DFT results

beta-SiC, C-site Be, charge state +4, Be relaxed off-center, resembling an interstitial–vacancy pair; HSE06 (remark: from a small supercell, whose images affect the defect strongly); distance from Be to C (the 3 nearest C among the neighbors of Be and of its starting site): 1.82 Å; stretching force constant between Be and C (the 3 nearest C among the neighbors of Be and of its starting site): 5.0 eV/Å²; distance from Be to Si (the 3 nearest Si among the neighbors of Be and of its starting site): 2.29 Å; stretching force constant between Be and Si (the 3 nearest Si among the neighbors of Be and of its starting site): 5.1 eV/Å²; distance from Be to Si (the 4th to 6th nearest Si among the neighbors of Be and of its starting site): 2.33 Å; stretching force constant between Be and Si (the 4th to 6th nearest Si among the neighbors of Be and of its starting site): 3.7 eV/Å²
diamond (C), substitutional Be dopant, charge state -2; GGA-PBEsol (remark: from a small supercell, whose images affect the defect strongly); distance from Be to C (the 4 nearest C): 1.64 Å; stretching force constant between Be and C (the 4 nearest C): 15.4 eV/Å²